Calculated properties

| compound | system | method | net spin on all the Hf atoms [electrons] | net spin on all the O atoms [electrons] | net spin on all the W atoms [electrons] |
|---|---|---|---|---|---|
| m-HfO2 | tungsten-for-hafnium substitution (WHf), spin-1/2 center with charge +1 and roughly C1 symmetry | r2SCAN on HSE06 geometries | 0.04 | 0.21 | 0.75 |